Simulation summary

Task: estimate the HSE result for a Mn_Ga center in zinc-blende GaP.
Answer: shortest Mn–P separation, defect charge 0 2.39 Å, displacement of Mn from the lattice site in charge state 0 0.04 Å, shortest Mn–P separation, defect charge -1 2.40 Å and displacement of Mn from the lattice site in charge state -1 0.04 Å